Simulation summary

We ran r²SCAN on Ti2TaGaC2 (space group P63/mmc) and found that its electric field gradient Vzz at C is 0.35 ×10²¹ V/m² and its η of the EFG at C is 0.00.
When SrRh2Al5 (space group Immm) is calculated with r²SCAN, the ε1 at 633 nm is -8.2 and the optical dielectric constant (imaginary part, 633 nm) is 10.